HSE06 gives H_i defect in amorphous In-Ga oxide, cation ratio In:Ga = 1:1 (N = 180 atoms, sample 3, E_F − E_CBM = 0, with respect to ½H2) (remark: a learned potential made the glass; not checked against measurements) a formation energy of the most favorable site in the +1 charge state of -1.13 eV and a formation energy at the most stable site in charge state -1 (hydride only at charge -1) of 1.05 eV.